DFT results

Wulff shape of hexagonal (P-3m1) La2O3, with water at a chemical potential of -1.5 eV from a free molecule's energy at 0 K, built from the faces (0001), (01-11), (10-10), (10-11), (11-20)
functional: r2SCAN+rVV10
remark: not checked against measurements
percentage of surface area on (0001) facets: 13 %
percentage of surface area on (101̄0) facets: 0.0 %
percentage of surface area on (011̄1) facets: 62 %
percentage of surface area on (101̄1) facets: 24 %
percentage of surface area on (112̄0) facets: 1.0 %

a shorted capacitor of tetragonal (P4mm) PbTiO3 (001) between Ru-ended RuAl(001) electrodes, 16 cation planes thick, ending in TiO2 below and PbO above, CsCl-type RuAl strained to fit the film, abrupt single-domain model, polarized away from the top interface
functional: RPBE on r2SCAN+rVV10 geometries
remark: the same calculation in HSE06 missed its lab check; the electrode is strained by up to 8.0%; carriers spilled into the film in r2SCAN+rVV10, so barriers and fields reflect a pinned band edge, not the interface
Φn (P pointing away from the interface): 0.29 eV
electron Schottky barrier height with polarization pointing toward the interface: -0.23 eV
p-type Schottky barrier with polarisation pointing away from the interface: 1.46 eV
depth of the valence-band maximum below the electrode Fermi level (P toward the interface): 1.99 eV

amorphous mixed oxide of indium, gallium and zinc in the atomic proportions 3:2:1, O atom (bonded to 4 In at 2.15 to 2.30 Å), pristine structure from quench run 7
functional: r2SCAN meta-GGA
remark: such values missed their lab check; a learned potential made the glass
¹⁷O quadrupole coupling C_Q (eQV_zz/h): -2.41 MHz
EFG tensor asymmetry: 0.54

the gas-phase oxidative addition Pt(CH3)2(CO) + CH3OH → PtH(CH3O)(CH3)2(CO)
functional: transition-state theory with Eckart tunneling on PBE0-D3(BJ)//ωB97X-D3(BJ)
remark: the same calculation in ωB97M-V missed its lab check on rates; may be far slower at low pressure
log10(k∞/cm³ molecule⁻¹ s⁻¹) at 100 °C: -29.5
log10(k∞/cm³ molecule⁻¹ s⁻¹) at 200 °C: -26.3
log10(k∞/cm³ molecule⁻¹ s⁻¹) at 300 °C: -24.2
log10(k∞/cm³ molecule⁻¹ s⁻¹) at 400 °C: -22.7

a free-standing (011) film of 8 cation layers cut from polar orthorhombic (Pca21) Hf0.5Zr0.5O2, polar axis c, Hf and Zr in alternate planes, with 1 × (F⁻ added on the positive face and H⁺ added on the negative face) per 37 Å² cell
functional: r2SCAN+rVV10
remark: not checked against measurements; the bare film is only metastable; sensitive to the arrangement of H
ΔIP vs. bare film (bulk VBM reference, mean of both surfaces): 1.13 eV

CH₂ on Ir(111) in the presence of preadsorbed EtCp (1.9 ligands/nm²), slab area 1.61 × 10⁻¹⁴ cm² per cell
functional: rev-vdW-DF2
remark: an adsorbed state may be short-lived
minimum adsorbate–surface C–Ir distance: 2.08 Å
carbon–hydrogen bond length in the adsorbate: 1.10 Å

amorphous In-Zn-O with In:Zn = 2:1, O atom (bonded to 2 In and 2 Zn; 2.80 Å from the defect) at an O vacancy holding one H (charge +1; as H on metal; the missing O was bonded to 2 In and 2 Zn; nearest metals Zn at 1.8 Å, Zn at 2.0 Å, In at 2.1 Å, In at 3.0 Å and In at 3.7 Å)
functional: r2SCAN meta-GGA
remark: such values missed their lab check; a learned potential made the glass; includes a lasting rearrangement of the glass; the sign means little, as η is near 1
¹⁷O quadrupole coupling C_Q (eQV_zz/h): 2.31 MHz
EFG tensor asymmetry: 0.97

interstitial W in a bond-switching model of normal-density amorphous SiO₂, charge state +3, EF at midgap, averaged over the lowest-energy site of each cell
functional: r2SCAN meta-GGA
remark: not checked against measurements; the glass is a bond-switching model
formation energy in the W-rich limit (bulk W reference): 9.61 eV
solution energy relative to an isolated W atom: 1.69 eV

zircon-type ZrSiO₄, Y dopant on a Zr site (Y_{Zr}), charge +1, spin 1, about C1 symmetry, nucleus: O with 1 Si at 1.60 Å, 1 Zr at 2.17 Å and 1 Y at 2.34 Å, 3.15 Å from the atom with the most spin
functional: HSE06 hybrid DFT
isotropic hyperfine parameter a for ¹⁷O: -1.83 MHz
¹⁷O anisotropic hfi parameter (A∥ − a)/2: -6.05 MHz
CQ(¹⁷O): 3.55 MHz
asymmetry parameter of the electric-field-gradient (EFG) tensor: 0.55
N↑ − N↓ in the atom's Voronoi cell: 0.066 electrons
s-orbital spin population in the atom's PAW sphere: 0.001 electrons

La on Ta's site in amorphous TaB2, mean over sites
functional: r2SCAN meta-GGA
remark: not checked against measurements; a learned potential made the glass
E_f of the substitutional defect relative to bulk La and bulk Ta: 3.05 eV

interstitial H in amorphous In-Ga-Zn oxide (In:Ga:Zn = 1:2:1), 171-atom sample no. 8
functional: HSE06 (relaxed in HSE06) + transition-state theory with r2SCAN prefactors
remark: a learned potential made the glass; the activation energy is too high, to judge by measurements
log10(D [cm²/s]) (q = +1, T = 100 °C): -20.7
log10(D [cm²/s]) (q = +1, T = 200 °C): -16.5
log10(D [cm²/s]) (q = +1, T = 300 °C): -13.9
log10(D [cm²/s]) (q = +1, T = 400 °C): -12.0

CH₃CCHC* → CH₂CCHC* + H* on the Al-terminated Ni₂Al₃(101̄1) surface
functional: rev-vdW-DF2
remark: not checked against measurements
reaction energy E_rxn, non-interacting separate adsorbates: 0.18 eV

amorphous mixed oxide of indium, gallium and zinc in the atomic proportions 1:4:1, O atom (of a hydroxyl; neighbours Ga at 2.08 Å (which has 6 O), In at 2.11 Å (5 O), In at 2.46 Å (5 O); H at 0.969 Å; 0.97 Å from the defect) at interstitial H (charge -1; as a hydroxyl; nearest metals In at 2.4 Å, Ga at 2.5 Å, Ga at 2.7 Å, In at 2.8 Å and In at 2.8 Å)
functional: r2SCAN ΔSCF
remark: a learned potential made the glass; metals trap two of the electrons, and in HSE06 such forms are almost never as stable as charge +1; includes a lasting rearrangement of the glass; without the cell's charged background, about 0.2 eV higher per unit of positive charge
O 1s BE shift vs. mean O BE of the defect-free film: 0.90 eV

Si-O bond of Si(OH)₂-O in the Si(OH)₂O(SiH₂O)₃ ring broken by aqueous HF, as a cluster model of SiO₂, extra explicit waters: 3, etchant: 1 M, mechanism: associative
functional: PBE0-D3(BJ)/SMD//B3LYP-D4
remark: this method missed its lab check
per-bond log10 TST rate (rate in s⁻¹) for 1 M etchant at T = 25 °C: 2.0

HfS2 (P-3m1) with P on 2.08% of the S sites (6.2×10²⁰ cm⁻³), layered crystal in bulk form, neutral dopant superlattice, r2SCAN+rVV10 cell parameters of the undoped host, SOC excluded
functional: TASK on r2SCAN+rVV10 geometries
remark: not checked against measurements; the valence band edge is ill-defined
calculated centre of gravity of the minority-spin impurity band in the band gap above the top of the valence band: 0.62 eV
calculated onset of the impurity band in the gap (minority spin, VBM set to zero): 0.57 eV
calculated height of the minority-spin in-gap dopant band top above the VB edge: 0.67 eV
electron filling of the in-gap impurity band (minority spin): 0.0 %
weight of the minority-spin in-gap impurity states on the P site: 37 %
degree of localisation of the minority-spin in-gap impurity band on the atoms neighbouring P: 20 %

Si(100)-2×1 fully covered by F-Si-Si-F dimers, one impact of a neutral 35 eV Ar atom, 0° incidence, targeted 0.1 Å from the highest atom, which is F, passing 0.11 Å from F 1.5 Å over the top and 0.60 Å from Si level with the top, 0 K slab, z positive into the surface from the host's highest atom
functional: r2SCAN molecular dynamics
remark: one trajectory, not a mean
E_kin,proj(t = 1 fs): 35.01 eV
E_kin,proj(t = 6 fs): 34.86 eV
E_kin,proj(t = 11 fs): 32.82 eV
E_kin,proj(t = 16.6 fs): 19.67 eV
E_kin,proj(t = 19.4 fs): 10.48 eV
E_kin,proj(t = 32.2 fs): 0.75 eV